DFT results

| formula | system | method | remark | C_Q(⁷¹Ga) [MHz] | quadrupole asymmetry parameter η |
|---|---|---|---|---|---|
| amorphous InGaZnO4 of low density (5.24 g/cm³) | Ga atom (neighbours O at 1.83, 1.85 and 1.94 Å; H at 1.59 Å; nearest metal Ga at 3.02 Å; 1.59 Å from the defect) at an O vacancy holding one H (charge +1; as H on metal; the missing O was bonded to 2 Ga and 1 Zn; nearest metals Ga at 1.8 Å, Zn at 2.0 Å, Ga at 2.7 Å, Zn at 3.1 Å and Zn at 3.6 Å) | DFT-r2SCAN | such values missed their lab check; a learned potential made the glass | 16.7 | 0.84 |